Calculated properties

r2SCAN run on BiNiSe (P213) finished: elastic stiffness C11 = 160 GPa, elastic stiffness C12 = 55.1 GPa, elastic stiffness C44 = 42.3 GPa
r2SCAN run on antifluorite Na2O finished: elastic stiffness C11 = 113 GPa, elastic stiffness C12 = 22.3 GPa, elastic stiffness C44 = 29.0 GPa
r2SCAN run on Ba2CaIn2O6 (I4/mmm) finished: elastic stiffness C11 = 186 GPa, elastic stiffness C12 = 112 GPa, elastic stiffness C13 = 55.1 GPa, elastic stiffness C33 = 169 GPa, elastic stiffness C44 = 29.2 GPa, elastic stiffness C66 = 84.6 GPa
r2SCAN run on Mg2ZrO4 (C2/m) finished: elastic stiffness C11 = 186 GPa, elastic stiffness C12 = 83.5 GPa, elastic stiffness C13 = 110 GPa, elastic stiffness C22 = 266 GPa, elastic stiffness C23 = 97.1 GPa, elastic stiffness C33 = 253 GPa
r2SCAN run on SrPdZn3 (Cmcm) finished: elastic stiffness C44 = 24.2 GPa, elastic stiffness C55 = 31.9 GPa, elastic stiffness C66 = 25.0 GPa
r2SCAN run on FeNi2Pt (P4/mmm) finished: elastic stiffness C11 = 321 GPa, elastic stiffness C12 = 176 GPa, elastic stiffness C13 = 170 GPa, elastic stiffness C33 = 307 GPa, elastic stiffness C44 = 141 GPa, elastic stiffness C66 = 136 GPa
r2SCAN run on Ba3La2(CO3)5F2 (C2/m) finished: elastic stiffness C44 = 35.3 GPa, elastic stiffness C55 = 25.6 GPa, elastic stiffness C66 = 31.1 GPa, elastic stiffness C15 = 0.9 GPa, elastic stiffness C25 = 9.6 GPa, elastic stiffness C35 = 1.9 GPa
r2SCAN+U run on Sr2LaFe3O9 (P-3m1) finished: elastic stiffness C11 = 311 GPa, elastic stiffness C12 = 107 GPa, elastic stiffness C13 = 99.2 GPa, elastic stiffness C33 = 316 GPa, elastic stiffness C44 = 91.0 GPa, elastic stiffness C14 = 8.8 GPa
r2SCAN run on Sc4Pt2Ga (R-3m) finished: elastic stiffness C11 = 158 GPa, elastic stiffness C12 = 96.5 GPa, elastic stiffness C13 = 77.3 GPa, elastic stiffness C33 = 153 GPa, elastic stiffness C44 = 49.6 GPa, elastic stiffness C14 = -0.2 GPa
r2SCAN run on La3Mg7Ge4 (C2/m) finished: elastic stiffness C44 = 53.6 GPa, elastic stiffness C55 = 30.8 GPa, elastic stiffness C66 = 49.4 GPa, elastic stiffness C15 = -4.6 GPa, elastic stiffness C25 = 0.9 GPa, elastic stiffness C35 = 2.3 GPa
r2SCAN run on PdZn5 (Cmmm) finished: elastic stiffness C44 = 62.3 GPa, elastic stiffness C55 = 72.5 GPa, elastic stiffness C66 = 54.1 GPa
r2SCAN+rVV10 run on orthorhombic BaCl2 finished: elastic stiffness C44 = 10.8 GPa, elastic stiffness C55 = 15.7 GPa, elastic stiffness C66 = 20.6 GPa
r2SCAN run on Sc2FePdC (P4/mmm) finished: elastic stiffness C11 = 245 GPa, elastic stiffness C12 = 62.3 GPa, elastic stiffness C13 = 53.3 GPa, elastic stiffness C33 = 321 GPa, elastic stiffness C44 = 42.2 GPa, elastic stiffness C66 = 53.5 GPa
r2SCAN run on Dy3Sc2S7 (C2/m) finished: elastic stiffness C44 = 39.7 GPa, elastic stiffness C55 = 39.7 GPa, elastic stiffness C66 = 65.1 GPa, elastic stiffness C15 = -4.2 GPa, elastic stiffness C25 = -1.3 GPa, elastic stiffness C35 = 0.9 GPa
r2SCAN+rVV10 run on C20H20N2O8Zn (P-1) finished: elastic stiffness C11 = 30.6 GPa, elastic stiffness C12 = 12.9 GPa, elastic stiffness C13 = 18.3 GPa, elastic stiffness C22 = 26.0 GPa, elastic stiffness C23 = 23.8 GPa, elastic stiffness C33 = 71.2 GPa
r2SCAN run on CaNiIn6 (P4/mmm) finished: elastic stiffness C11 = 87.5 GPa, elastic stiffness C12 = 34.2 GPa, elastic stiffness C13 = 44.5 GPa, elastic stiffness C33 = 87.4 GPa, elastic stiffness C44 = 24.8 GPa, elastic stiffness C66 = 28.8 GPa
r2SCAN run on Sc5Ni2Sb (I4/mcm) finished: elastic stiffness C11 = 102 GPa, elastic stiffness C12 = 66.2 GPa, elastic stiffness C13 = 72.1 GPa, elastic stiffness C33 = 93.2 GPa, elastic stiffness C44 = 47.1 GPa, elastic stiffness C66 = 17.5 GPa
r2SCAN+rVV10 run on BSe (P-3m1) finished: elastic stiffness C11 = 249 GPa, elastic stiffness C12 = 37.3 GPa, elastic stiffness C13 = 8.6 GPa, elastic stiffness C33 = 30.6 GPa, elastic stiffness C44 = 6.1 GPa, elastic stiffness C14 = -2.8 GPa
r2SCAN run on La6MgAg5 (Immm) finished: elastic stiffness C44 = 20.5 GPa, elastic stiffness C55 = 10.5 GPa, elastic stiffness C66 = 25.4 GPa
r2SCAN run on Ir3GaAl2 (P4/mmm) finished: elastic stiffness C11 = 353 GPa, elastic stiffness C12 = 201 GPa, elastic stiffness C13 = 197 GPa, elastic stiffness C33 = 359 GPa, elastic stiffness C44 = 119 GPa, elastic stiffness C66 = 124 GPa
r2SCAN run on 2-MnP4 (P-1) finished: elastic stiffness C24 = 6.7 GPa, elastic stiffness C25 = -0.6 GPa, elastic stiffness C26 = -16.8 GPa, elastic stiffness C34 = -23.5 GPa, elastic stiffness C35 = 3.7 GPa, elastic stiffness C36 = 14.5 GPa
r2SCAN+rVV10 run on C2H4CdCl2N4 (P21/c) finished: elastic stiffness C46 = -4.2 GPa
r2SCAN run on Ru2AlSn (Fm-3m) finished: elastic stiffness C11 = 372 GPa, elastic stiffness C12 = 138 GPa, elastic stiffness C44 = 107 GPa
r2SCAN run on ScNiZnAl (F-43m) finished: elastic stiffness C11 = 163 GPa, elastic stiffness C12 = 98.6 GPa, elastic stiffness C44 = 74.8 GPa
r2SCAN+rVV10 run on GaBi (Fmmm) finished: elastic stiffness C11 = 60.9 GPa, elastic stiffness C12 = 59.5 GPa, elastic stiffness C13 = 40.9 GPa, elastic stiffness C22 = 62.8 GPa, elastic stiffness C23 = 39.8 GPa, elastic stiffness C33 = 78.7 GPa
r2SCAN run on Zr2ON2 (P1) finished: elastic stiffness C24 = -0.3 GPa, elastic stiffness C25 = -1.2 GPa, elastic stiffness C26 = -3.6 GPa, elastic stiffness C34 = -0.2 GPa, elastic stiffness C35 = 0.0 GPa, elastic stiffness C36 = 10.5 GPa
r2SCAN+rVV10 run on ZrGe2F8 (C2/m) (remark: elastically unstable) finished: elastic stiffness C46 = 6.7 GPa
r2SCAN+rVV10 run on C10H8Cl2MnN2 (Pban) finished: elastic stiffness C44 = 1.9 GPa, elastic stiffness C55 = 2.6 GPa, elastic stiffness C66 = 1.7 GPa
r2SCAN run on Na3Y(BO3)2 (P21/c) finished: elastic stiffness C11 = 87.0 GPa, elastic stiffness C12 = 31.6 GPa, elastic stiffness C13 = 40.5 GPa, elastic stiffness C22 = 140 GPa, elastic stiffness C23 = 37.3 GPa, elastic stiffness C33 = 128 GPa
r2SCAN run on WTe3O12 (P2) finished: elastic stiffness C44 = 56.0 GPa, elastic stiffness C55 = 19.2 GPa, elastic stiffness C66 = 37.8 GPa, elastic stiffness C15 = -0.3 GPa, elastic stiffness C25 = -6.3 GPa, elastic stiffness C35 = -1.1 GPa
r2SCAN run on Sc6N5 (C2/m) finished: elastic stiffness C44 = 129 GPa, elastic stiffness C55 = 132 GPa, elastic stiffness C66 = 138 GPa, elastic stiffness C15 = 11.3 GPa, elastic stiffness C25 = -5.8 GPa, elastic stiffness C35 = 1.5 GPa
r2SCAN run on Fe6Ga2B (P-62m) finished: elastic stiffness C11 = 253 GPa, elastic stiffness C12 = 118 GPa, elastic stiffness C13 = 118 GPa, elastic stiffness C33 = 233 GPa, elastic stiffness C44 = 103 GPa